Calculated properties

## Mn2TbGe2 in I4/mmm
DFT (r2SCAN) results
number of electrons in occupied 5d states per Tb atom: 2.2
terbium 5d band centre (filled states only, Fermi level at zero): -2.80 eV
number of electrons in occupied 3d states per Mn atom: 5.6
manganese 3d band centre (filled states only, Fermi level at zero): -3.11 eV
number of electrons in occupied 4s states per Ge atom: 1.4
germanium 4s band centre (filled states only, Fermi level at zero): -9.37 eV

## In2Rh6C in P4/mmm
DFT (r2SCAN) results
number of electrons in occupied 2p states per C atom: 3.1
carbon 2p band centre (filled states only, Fermi level at zero): -6.16 eV

## C30H32N2 in P-1
r2SCAN+rVV10 results
number of electrons in occupied 2p states per C atom: 2.9
band center ε_2p − E_VBM of occupied C states: -4.82 eV
number of electrons in occupied 1s states per H atom: 0.7
band center ε_1s − E_VBM of occupied H states: -5.60 eV
number of electrons in occupied 2p states per N atom: 3.3
band center ε_2p − E_VBM of occupied N states: -3.54 eV

## Pd3NiTl2Se6 in P-3m1
DFT (r2SCAN) results
number of electrons in occupied 6s states per Tl atom: 1.8
band center ε_6s − E_VBM of occupied Tl states: -5.23 eV
number of electrons in occupied 6p states per Tl atom: 1.1
number of electrons in occupied 3d states per Ni atom: 8.6
band center ε_3d − E_VBM of occupied Ni states: -2.60 eV
number of electrons in occupied 4d states per Pd atom: 9.0

## Hf6Fe5Rh in Immm
DFT (r2SCAN) results
number of electrons in occupied 5d states per Hf atom: 3.1
hafnium 5d band centre (filled states only, Fermi level at zero): -2.45 eV
number of electrons in occupied 3d states per Fe atom: 6.9
iron 3d band centre (filled states only, Fermi level at zero): -1.61 eV
number of electrons in occupied 4d states per Rh atom: 8.2
rhodium 4d band centre (filled states only, Fermi level at zero): -3.47 eV

## ZnAu4Sr in C2/m
DFT (r2SCAN) results
number of electrons in occupied 5d states per Au atom: 9.8
gold 5d band centre (filled states only, Fermi level at zero): -4.50 eV
number of electrons in occupied 3d states per Zn atom: 10
zinc 3d band centre (filled states only, Fermi level at zero): -7.61 eV

## Ba2SrY2Cu2PtO10 in C2/m
r2SCAN+U results
number of electrons in occupied 5d states per Pt atom: 7.7
band center ε_5d − E_VBM of occupied Pt states: -3.78 eV
number of electrons in occupied 2p states per O atom: 5.1
band center ε_2p − E_VBM of occupied O states: -2.51 eV

## SnCr2Cs3Cl9 in C2
r2SCAN+U+rVV10 results
number of electrons in occupied 5p states per Cs atom: 6.0
band center ε_5p − E_VBM of occupied Cs states: -8.25 eV
number of electrons in occupied 3d states per Cr atom: 4.6
band center ε_3d − E_VBM of occupied Cr states: -2.15 eV
number of electrons in occupied 5s states per Sn atom: 1.9
band center ε_5s − E_VBM of occupied Sn states: -5.57 eV

## C8H19N2O2PS2 in P-1
r2SCAN+rVV10 results
number of electrons in occupied 2p states per O atom: 4.6
band center ε_2p − E_VBM of occupied O states: -4.83 eV
number of electrons in occupied 2p states per N atom: 3.7
band center ε_2p − E_VBM of occupied N states: -5.58 eV
number of electrons in occupied 3p states per S atom: 4.5
band center ε_3p − E_VBM of occupied S states: -1.24 eV

## CH3NdO7S in P43
r2SCAN+rVV10 results
number of electrons in occupied 5d states per Nd atom: 1.1
band center ε_5d − E_VBM of occupied Nd states: -3.90 eV
number of electrons in occupied 1s states per H atom: 0.5
band center ε_1s − E_VBM of occupied H states: -6.14 eV
number of electrons in occupied 2p states per C atom: 1.9
band center ε_2p − E_VBM of occupied C states: -5.89 eV

## Au2PtCa in P4/mmm
DFT (r2SCAN) results
number of electrons in occupied 5d states per Pt atom: 9.3
platinum 5d band centre (filled states only, Fermi level at zero): -2.85 eV
number of electrons in occupied 5d states per Au atom: 9.7
gold 5d band centre (filled states only, Fermi level at zero): -4.84 eV

## Ba4Zn3Ge5 in P-6m2
DFT (r2SCAN) results
number of electrons in occupied 4p states per Ge atom: 3.8
germanium 4p band centre (filled states only, Fermi level at zero): -1.97 eV

## ordered KI0.375Br0.5Cl0.125 in R-3m
r2SCAN+rVV10 results
number of electrons in occupied 3p states per K atom: 6.0
band center ε_3p − E_VBM of occupied K states: -12.06 eV
number of electrons in occupied 5p states per I atom: 5.7
band center ε_5p − E_VBM of occupied I states: -0.50 eV
number of electrons in occupied 4p states per Br atom: 5.8
band center ε_4p − E_VBM of occupied Br states: -1.09 eV

## Bi6GeSe10 in R-3m
r2SCAN+rVV10 results
number of electrons in occupied 4p states per Se atom: 4.5
band center ε_4p − E_VBM of occupied Se states: -2.52 eV

## Mg5AuZn2 in I4/mcm
DFT (r2SCAN) results
number of electrons in occupied 5d states per Au atom: 9.8
gold 5d band centre (filled states only, Fermi level at zero): -5.09 eV
number of electrons in occupied 3d states per Zn atom: 10
zinc 3d band centre (filled states only, Fermi level at zero): -7.76 eV

## Ac5Pu2S12 in C2/m
r2SCAN+rVV10 results
number of electrons in occupied 6d states per Ac atom: 1.7
number of electrons in occupied 5f states per Ac atom: 0.5
band center ε_5f − E_VBM of occupied Ac states: -2.38 eV
number of electrons in occupied 6d states per Pu atom: 2.5
number of electrons in occupied 5f states per Pu atom: 5.0
band center ε_5f − E_VBM of occupied Pu states: -1.35 eV